| crystal | space group | system | method | result |
|---|---|---|---|---|
| OsFr2O3 | P63/mmc | 189Os Mössbauer spectrum | r²SCAN+rVV10 | quadrupole coupling eQV_zz at the Os site 5.46 mm/s; electric field gradient Vzz at Os 7.66 ×10²¹ V/m²; asymmetry parameter η of the Os EFG tensor 0.00 |
| OsNi2Li3O6 | C2/m | 189Os Mössbauer spectrum | r2SCAN | quadrupole coupling eQV_zz at the Os site -2.64 mm/s; electric field gradient Vzz at Os -3.71 ×10²¹ V/m²; asymmetry parameter η of the Os EFG tensor 0.89 |
| Os2NaK3O8 | P-3m1 | 189Os Mössbauer spectrum | r2SCAN | quadrupole coupling eQV_zz at the Os site -3.36 mm/s; electric field gradient Vzz at Os -4.72 ×10²¹ V/m²; asymmetry parameter η of the Os EFG tensor 0.01 |
| Os2MgO6 | P42/mnm | 189Os Mössbauer spectrum | r2SCAN | quadrupole coupling eQV_zz at the Os site 5.46 mm/s; electric field gradient Vzz at Os 7.67 ×10²¹ V/m²; asymmetry parameter η of the Os EFG tensor 0.83 |
| OsICl6 | C2/m | 189Os Mössbauer spectrum | r²SCAN+rVV10 | quadrupole coupling eQV_zz at the Os site 19.33 mm/s; electric field gradient Vzz at Os 27.1 ×10²¹ V/m²; asymmetry parameter η of the Os EFG tensor 0.02 |
| OsBiSrO6 | P-31c | 189Os Mössbauer spectrum | r2SCAN | quadrupole coupling eQV_zz at the Os site 8.27 mm/s; electric field gradient Vzz at Os 11.6 ×10²¹ V/m²; asymmetry parameter η of the Os EFG tensor 0.00 |
| OsThH6 | R-3m | 189Os Mössbauer spectrum | r2SCAN | quadrupole coupling eQV_zz at the Os site -1.78 mm/s; electric field gradient Vzz at Os -2.50 ×10²¹ V/m²; asymmetry parameter η of the Os EFG tensor 0.00 |
| OsAc3Br3 | P21/m | 189Os Mössbauer spectrum | r²SCAN+rVV10 | quadrupole coupling eQV_zz at the Os site 10.44 mm/s; electric field gradient Vzz at Os 14.7 ×10²¹ V/m²; asymmetry parameter η of the Os EFG tensor 0.74 |
| Os4Ho3Ge13 | Pm-3n | 189Os Mössbauer spectrum | r2SCAN | quadrupole coupling eQV_zz at the Os site 2.28 mm/s; electric field gradient Vzz at Os 3.20 ×10²¹ V/m²; asymmetry parameter η of the Os EFG tensor 0.00 |
| RbLiOsBr6 | P312 | 189Os Mössbauer spectrum | r²SCAN+rVV10 | quadrupole coupling eQV_zz at the Os site -26.85 mm/s; electric field gradient Vzz at Os -37.7 ×10²¹ V/m²; asymmetry parameter η of the Os EFG tensor 0.00 |
| OsCsF6 | R-3m | 189Os Mössbauer spectrum | r2SCAN | quadrupole coupling eQV_zz at the Os site -1.45 mm/s; electric field gradient Vzz at Os -2.03 ×10²¹ V/m²; asymmetry parameter η of the Os EFG tensor 0.00 |
| OsRb2Br4Cl2 | C2/m | 189Os Mössbauer spectrum | r²SCAN+rVV10 | quadrupole coupling eQV_zz at the Os site 16.41 mm/s; electric field gradient Vzz at Os 23.0 ×10²¹ V/m²; asymmetry parameter η of the Os EFG tensor 0.22 |
| OsNa3N2 | P21/c | 189Os Mössbauer spectrum | r2SCAN | quadrupole coupling eQV_zz at the Os site 10.06 mm/s; electric field gradient Vzz at Os 14.1 ×10²¹ V/m²; asymmetry parameter η of the Os EFG tensor 0.84 |
| Al3Os2 | I4/mmm | 189Os Mössbauer spectrum | r2SCAN | quadrupole coupling eQV_zz at the Os site -5.82 mm/s; electric field gradient Vzz at Os -8.18 ×10²¹ V/m²; asymmetry parameter η of the Os EFG tensor 0.00 |
| Ta6MoOs | I4/mmm | 189Os Mössbauer spectrum | r2SCAN | quadrupole coupling eQV_zz at the Os site -0.09 mm/s |
| Ba4MgSbO8 | Cmmm | 121Sb Mössbauer spectrum | r2SCAN | quadrupole coupling eQV_zz at the Sb site -0.56 mm/s; electric field gradient Vzz at Sb 1.28 ×10²¹ V/m²; asymmetry parameter η of the Sb EFG tensor 0.34 |